When a B<sub>4</sub>Co<sub>6</sub>HfSc(110) slab (#47) is calculated with DFT-r2SCAN, the surface energy per unit area is 2.48 J/m2.

When a CHf<sub>4</sub>N(10-17) slab (#166) is calculated with DFT-r2SCAN, the workfunction is 4.07 eV.